First-principles data

r2SCAN+rVV10 gives the 180° domain wall on the (21-30) plane in wurtzite ZnO (stepped IDB* (a kink each 2½ cells), propagating through movement of those kinks, under +1% c-plane biaxial strain) (remark: not checked against measurements) a wall energy of 193.3 mJ/m², a barrier for the whole wall to move one step of 76.2 mJ/m² and a change in polarization across the wall of 161.4 μC/cm².
r2SCAN meta-GGA predicts that the 180° domain wall on the (21-30) plane in wurtzite MgTe (stepped IDB* (a kink each 2½ cells), propagating through movement of those kinks, under -3% c-plane biaxial strain) (remark: not checked against measurements) has a wall energy of 97.4 mJ/m², a barrier for the whole wall to move one step of 70.2 mJ/m² and a change in polarization across the wall of 95.0 μC/cm².
DFT (PBEsol) gives the 180° domain wall on the (21-30) plane in wurtzite AlN (stepped IDB* (a kink each 2½ cells), propagating through movement of those kinks, under +4% c-plane biaxial strain) (remark: not checked against measurements) a wall energy of 227.9 mJ/m², a barrier for the whole wall to move one step of 112.4 mJ/m² and a change in polarization across the wall of 227.6 μC/cm².
r2SCAN meta-GGA predicts that the 180° domain wall on the (21-30) plane in wurtzite BeO (stepped IDB* (a kink each 2½ cells), propagating through movement of those kinks, under -4% c-plane biaxial strain) (remark: not checked against measurements) has a wall energy of 286.6 mJ/m², a barrier for the whole wall to move one step of 252.2 mJ/m² and a change in polarization across the wall of 274.1 μC/cm².